First-principles data

Compound  Symmetry  Functional  Remark  Mixing enthalpy with respect to P-3m1 Ba3Bi2 and P-3m1 Ca3Bi2 [meV/atom]
Ba2CaBi2  P-3m1, trigonal  WC  doubtful: it includes the strain energy of another functional's geometry  51.6